{"compound": "amorphous-phase Hf2Si2O5N2", "system": "reaction Hf-N + HCl → Hf-Cl + H-N of one molecule with one Hf-N bond, at one 2.01 Å bond picked for a low transition state, with the attacked Hf bonded to 3 O and 2 N, and the leaving N to 4 Hf at angles of 96°, 103° and 151° to the bond, in the product", "method": "r²SCAN+rVV10", "remark": "a learned potential made the glass; other bonds change too; the molecule falls apart with no barrier; the attacked bond doesn't fully break", "distance from the attacked Hf to the leaving N [Å]": 2.15, "distance from the attacked Hf to the molecule's Cl [Å]": 2.72, "distance from the molecule's Cl to the transferred H [Å]": 2.19, "distance from the leaving N to the transferred H [Å]": 1.04}